At the PBEsol on HSE06 geometries level, Ge on In's site next to Mg on In's site in bixbyite In2O3 (space group Ia-3) (charge +1, spin 1/2, on the In site with 6 O at a mean 2.18 Å and the In site with 6 O at a mean 2.19 Å, about C1 symmetry, nucleus: In with 6 O at 2.14 to 2.27 Å, 4.59 Å from the atom with the most spin) (remark: a lower, rearranged state exists; the isotropic part lacks core polarization) shows an isotropic ¹¹⁵In hyperfine coupling a of -75.3 MHz and an axial ¹¹⁵In hyperfine coupling b (A∥ = a + 2b) of 5.67 MHz.

At the hybrid DFT (HSE06) level, the O(P)–S(P) complex in InP (indium phosphide) (charge +1, spin 1/2, about Cs symmetry, nucleus: In with 4 P at 2.55 to 2.58 Å, 4.39 Å from the atom with the most spin, mean of 2 alike) (remark: this charge is never the stable one; the isotropic part lacks core polarization) shows an isotropic ¹¹⁵In hyperfine coupling a of 105 MHz and an axial ¹¹⁵In hyperfine coupling b (A∥ = a + 2b) of 4.50 MHz.